Simulation summary

Q: What does RPBE on rescaled r2SCAN geometries give for S bound to the Al vacancy in CoAl (cobalt monoaluminide) (space group Pm-3m) (S neighboring 8 Co and 6 Al, vacancy creation included, reference states: S2(g) for added S, elemental aluminum for removed Al) (remark: not checked against measurements; run without spin, though r2SCAN would give the crystal moments)?
A: The solution energy (without zero-point energy) is 2.51 eV and the solution energy (with zero-point energy from r2SCAN) is 2.53 eV.

Task: estimate the r2SCAN+rVV10 on r2SCAN geometries result for an extra Na atom in H-free amorphous silicon oxycarbide with 9% C (charge q = +1, E_F − E_VBM = E_g/2, mean of the per-cell minimum-energy sites) (remark: not checked against measurements; the glass is a bond-switching model).
Answer: solution energy (against bulk Na) -1.87 eV and solution energy (against a free Na atom) -3.00 eV

Q: What does DD-PBE0 on r2SCAN geometries give for an extra Cu atom in amorphous Ga2O3 (charge +1, Fermi level at mid-gap, mean over cells' lowest sites) (remark: not checked against measurements; a learned potential made the glass; the glass settled further in some cells)?
A: The solution energy (against a free Cu atom) is -3.78 eV.

Q: What does RPBE on r2SCAN geometries give for interstitial Al in NbC (space group Fm-3m) (remark: not checked against measurements; the ideal crystal is unstable in this method)?
A: The solution energy (against bulk Al) is 6.74 eV.

Task: estimate the rev-vdW-DF2 on r2SCAN+rVV10 geometries result for one Kr atom in a-SiC:H with 42 at.% H (modeled as Si40C44H60) (at the minimum-energy site of one simulation cell, centre 2.44 Å from the closest atom of the guest-free glass, closest contact Kr···H = 2.59 Å) (remark: not checked against measurements; the glass is a bond-switching model).
Answer: solution energy (from the free gas, negative if bound) -0.05 eV

Q: What does PBE0-D3(BJ) on r2SCAN+rVV10 geometries give for one Xe atom in amorphous SiO2 (low density) (at the minimum-energy site of one simulation cell, centre 3.59 Å from the closest atom of the guest-free glass, closest contact Xe···O = 3.61 Å) (remark: not checked against measurements; the glass is a bond-switching model)?
A: The solution energy (from the free gas, negative if bound) is -0.44 eV.

Task: estimate the PBEsol on rescaled r2SCAN geometries result for P bound to a monovacancy in Cu (copper) (space group Fm-3m) (P coordinated by 12 Cu, vacancy formation energy included, P referenced to gas-phase P2) (remark: not checked against measurements).
Answer: solution energy (without zero-point energy) -1.17 eV and solution energy (with zero-point energy from r2SCAN) -1.16 eV

Task: estimate the RPBE on r2SCAN geometries result for the point defect Ni_B in TiB2 (titanium diboride) (space group P6/mmm) (Δμ_i ≤ 0 and vacancy E_f ≥ 0 as the only bounds on the rich limits, no limits from other compounds) (remark: not checked against measurements; may not be converged with the cell's size).
Answer: solution energy (Ti-rich, Ni from bulk Ni) 1.41 eV and solution energy (B-rich, Ni from bulk Ni) 2.96 eV

Q: What does r2SCAN on r2SCAN+rVV10 geometries give for one He atom in amorphous HfAl2O5 (at one cell's lowest site, centred 2.28 Å from the nearest atom of the undisturbed glass, closest contact He to O 2.36 Å) (remark: not checked against measurements; a learned potential made the glass)?
A: The solution energy (from the free gas, negative if bound) is 0.35 eV.

Q: What does DD-PBE0 on r2SCAN geometries give for an interstitial Li atom in amorphous hydrogenated silicon nitride, a-SiN:H, containing 20 at.% H (charge q = +1, E_F − E_VBM = E_g/2, mean of the per-cell minimum-energy sites) (remark: not checked against measurements; the glass is a bond-switching model; the glass settled further in some cells)?
A: The solution energy (against a free Li atom) is -2.90 eV.

Q: What does DFT-r2SCAN give for the point defect W_Si in CoSi2 (cobalt disilicide) (space group Fm-3m) (remark: not checked against measurements)?
A: The solution energy (against bulk W and bulk Si) is 0.97 eV.

Task: estimate the DD-PBE0 on r2SCAN geometries result for amorphous Hf2Si2O5N2 with one added Ru atom (charge state 0, averaged over the lowest-energy site in each cell) (remark: not checked against measurements; a learned potential made the glass).
Answer: solution energy (against a free Ru atom) -2.74 eV

Q: What does DD-PBE0 on r2SCAN geometries give for amorphous La2O3 with one added Ru atom (charge q = +1, E_F − E_VBM = E_g/2, mean of the per-cell minimum-energy sites) (remark: not checked against measurements; a learned potential made the glass; the glass settled further in some cells)?
A: The solution energy (against a free Ru atom) is -4.18 eV.

Q: What does r2SCAN+rVV10 on rescaled r2SCAN geometries give for the point defect N_i in Pd2Si (dipalladium silicide) (space group P-62m) (lowest-energy site, N coordinated by 2 Si, N from NH3 with H2 released) (remark: not checked against measurements)?
A: The solution energy (without zero-point energy) is 2.87 eV and the solution energy (with zero-point energy from r2SCAN) is 2.42 eV.

Q: What does optB86b-vdW on r2SCAN geometries give for the point defect Co_i in Ti2CN (space group I41/amd) (chemically ordered alloy) (remark: not checked against measurements)?
A: The solution energy (against bulk Co) is 5.31 eV.

Q: What does DFT-r2SCAN give for the point defect F_i in TiAl (titanium monoaluminide) (space group P4/mmm) (most favorable position, F surrounded by 1 Al and 4 Ti atoms, with respect to F in gaseous F2) (remark: not checked against measurements; run without spin, though r2SCAN would give the crystal moments)?
A: The solution energy (without zero-point energy) is -2.07 eV and the solution energy (with zero-point energy) is -2.03 eV.